We ran HISS on the (100) surface of Y2Pd2In (P4/mbm) (15.3 Å film) and found that its work function is 3.19 eV.
When a sheet of VSnS2Se2 (P2/m) (1 layer) is calculated with PBEsol+SOC, the work function is 5.61 eV.